Crystal, Symmetry, System, Functional, Remark, Result
paraelectric barium aluminum oxide, -, "O vacancy (V_O), 2c site (1/3, 2/3, 0.25)", DD-RSH-CAM, "further charges may be stable; The perfect crystal gains by a distortion that a defect or a carrier set off in another calculation, so it is probably unstable at 0 K, and these numbers are for the undistorted form", (+/2+) double donor level above the valence band 4.34 eV; (+/2+) double donor level below the conduction band 3.48 eV; (0/+) donor level above the valence band 4.78 eV; (0/+) donor level below the conduction band 3.04 eV
rock-salt magnesium monosulfide, No. 225, Li in an interstitial position (Li_i), r²SCAN with HSE06 band edges, -, (0/+) donor level above the valence band 3.78 eV; (0/+) donor level below the conduction band 0.02 eV